{"compound": "SrHg5P4", "space_group": "P-3m1", "method": "MACE-MPA-0 (machine-learned potential)", "formation energy from the elements [eV per atom]": 0.00}
{"compound": "BaCuZnAl intermetallic", "space_group": "R3m, no. 160", "method": "DFT (PBEsol)", "formation energy from the elements [eV per atom]": -0.21}
{"compound": "ScCrMo4 intermetallic", "space_group": "C2/m, no. 12", "method": "PET-OMat-S (machine-learned potential)", "formation energy from the elements [eV per atom]": 0.12}
{"compound": "Co3Cu2Pd2Ni intermetallic", "space_group": "P-4m2, no. 115", "method": "MACE-MPA-0 (machine-learned potential)", "formation energy from the elements [eV per atom]": 0.10}
{"compound": "HgZn4S3Se2", "space_group": "Imm2", "method": "vdW-DF-cx", "remark": "doubtful: it includes the strain energy of another functional's geometry", "formation energy from the elements [eV per atom]": -0.72}
{"compound": "zirconium aluminum carbide (Zr5AlC2)", "space_group": "P-6m2, no. 187", "method": "DFT (PBEsol)", "formation energy from the elements [eV per atom]": -0.61}
{"compound": "lanthanum aluminum oxide (La4Al2O)", "space_group": "I4/mmm, no. 139", "method": "DFT (PBEsol)", "formation energy from the elements [eV per atom]": -0.93}
{"compound": "LiLa2AgO2S2", "space_group": "P-4m2", "method": "MACE-MPA-0 (machine-learned potential)", "formation energy from the elements [eV per atom]": -2.32}
{"compound": "titanium copper phosphide (Ti6CuP2)", "space_group": "P-62m, no. 189", "method": "HSE06 hybrid DFT", "formation energy from the elements [eV per atom]": -0.76}
{"compound": "molybdenum boride (Mo3B4)", "space_group": "Immm, no. 71", "method": "MACE-MPA-0 (machine-learned potential)", "formation energy from the elements [eV per atom]": -0.44}
{"compound": "ScSeCl", "space_group": "Pmmn, no. 59", "method": "PET-OMAD-S+D3(BJ) (machine-learned potential)", "formation energy from the elements [eV per atom]": -1.94}
{"compound": "Ni2Co7", "space_group": "Immm", "method": "r2SCAN meta-GGA", "formation energy from the elements [eV per atom]": -0.02}